Formula & Functional & Remark & Result \\
\hline
bond scission of adsorbed AlH(CH3)2 that gives AlH(CH3)* and CH3* on the Al-terminated (110) surface of Al3Ti & harmonic transition-state theory on rev-vdW-DF2 & this method missed its lab check on barriers; no saddle was found on the path & log10 of the forward rate constant in s⁻¹ (200 °C) 12.8; log10 of the forward rate constant in s⁻¹ (300 °C) 12.9; log10 of the forward rate constant in s⁻¹ (400 °C) 13.0; log10 of the backward rate constant in s⁻¹ (300 °C, per site at unit coverages) 12.0; log10 of the reaction probability per collision from the gas (300 °C) 0.0 \\
conversion of adsorbed CH2C(C)C(CH3)CO and adsorbed oxygen into adsorbed CHC(C)C(CH3)CO and adsorbed OH on Ru(10-15) & harmonic transition-state theory on RPBE//rev-vdW-DF2 & the barrier may be far too high, as the path may not begin at the reactant's lowest pose & log10 of the forward rate constant in s⁻¹ (200 °C, per site at unit coverages) -10.5; log10 of the forward rate constant in s⁻¹ (300 °C, per site at unit coverages) -6.3; log10 of the forward rate constant in s⁻¹ (400 °C, per site at unit coverages) -3.3; log10 of the backward rate constant in s⁻¹ (300 °C, per site at unit coverages) -5.6 \\